{"compound": "cyclo[CCCH2CH2CH(O)CH] adsorbed on W(110)", "method": "RPBE//rev-vdW-DF2", "remark": "the same calculation in rev-vdW-DF2 missed its lab check", "formation energy referenced to gas-phase H2O, CH4 and H2 [eV]": 5.79}
{"compound": "Ru(cyclo[C(CH(CH2)(CH3))CHCHC(CH3)CHCH])(chd) adsorbed on Ru(10-15)", "system": "chd: 1,3-cyclohexadiene", "method": "r2SCAN+rVV10//rev-vdW-DF2", "remark": "the same calculation in rev-vdW-DF2 missed its lab check", "formation energy, ΔE_form, using solid Ru, CH4 gas and H2 gas as references [eV]": 12.21}